Crystal & Symmetry & System & Functional & Remark & Result \\
\hline
cubic Y2O3 & Ia-3 & Al on Y's site next to Hf on Y's site, charge 0, spin 1/2, on the Y site with 6 O at a mean 2.28 Å and the Y site with 6 O at a mean 2.28 Å, about C1 symmetry, nucleus: Hf with 6 O at 2.00 to 2.20 Å, part of the defect, 5.19 Å from the atom with the most spin & PBEsol on HSE06 geometries & hardly checked against measurements for such a metal; the isotropic part lacks core polarization & isotropic component of the ¹⁷⁷Hf hyperfine tensor 21.4 MHz; ¹⁷⁷Hf anisotropic hyperfine parameter b (A∥ = a + 2b) 0.14 MHz \\
clean Ru(0001) & - & band of the antisymmetric C-H stretch of CH3 bonded to Ga (4 modes per cell) at the reacting site after the step GaMe3 → GaMe2* + Me*, in-plane cell area of 1.0 nm² & r²SCAN+rVV10 & such values missed their lab check in r2SCAN+rVV10; the product may have lower forms & intensity-weighted ⟨ν̃_harm⟩ 3110 cm⁻¹; Morse-estimated fundamental ν_01 2981 cm⁻¹; harmonic frequency with H replaced by D 2303 cm⁻¹ \\
amorphous In-Ga-Zn oxide (In:Ga:Zn = 1:1:2) & - & O atom (bonded to 3 In; to 4 In without the defect; 2.98 Å from the defect) at an O vacancy holding one H (charge -1; as H on metal; the missing O was bonded to 2 In and 2 Zn; nearest metals Zn at 1.7 Å, Zn at 2.0 Å, In at 2.1 Å, In at 2.1 Å and In at 3.1 Å) & LAK on r²SCAN geometries & such values missed their lab check; a learned potential made the glass; it may ionize in a larger cell; metals trap two of the electrons, and in HSE06 such forms are almost never as stable as charge +1 & C_Q(¹⁷O) 5.18 MHz \\
the gas-phase oxidative addition Rh(C2H4)2(acac) + GeH4 → RhH(C2H4)2(GeH3)(acac) & - & acac: acetylacetonate & ωB97M-V//ωB97X-D3(BJ) & this method missed its lab check on activation energies & activation enthalpy at 298 K relative to the separated reactants on the singlet surface 33.5 kJ/mol \\